First-principles data

With r2SCAN, we obtain for Ag2CdZrSe2Te2 [Fmm2, orthorhombic] a mass density of 5.602 g/cm3, a ⟨dNN⟩ of 2.651 Å, an a of 8.815 Å, a b lattice parameter of 8.973 Å, a unit-cell parameter c of 12.48 Å and an average distance from the Zr site to its 4 nearest neighbors of 2.659 Å.
With HSE06+D3, we obtain for BS (boron monosulfide) [Fmm2, orthorhombic] a mass density of 2.602 g/cm3, a ⟨dNN⟩ of 1.826 Å, an a of 3.015 Å, a b lattice parameter of 13.91 Å, a unit-cell parameter c of 5.218 Å and an average distance from the S site to its 3 nearest neighbors of 1.930 Å.
Calculations on PdPtTe2 [C2/m, monoclinic] with PBEsol yield a mass density of 10.89 g/cm3, a ⟨dNN⟩ of 2.780 Å, a mean Pd–neighbor distance (8 nearest neighbors) of 2.809 Å and a mean Pt–neighbor distance (8 nearest neighbors) of 2.780 Å.
Calculations on Sn2Cd3S2Te3 [R-3m, rhombohedral] with PBEsol yield a mass density of 6.666 g/cm3, a ⟨dNN⟩ of 2.883 Å, an a of 4.190 Å, a unit-cell parameter c of 50.21 Å and a d_avg (Cd site to first-shell neighbours) of 2.921 Å.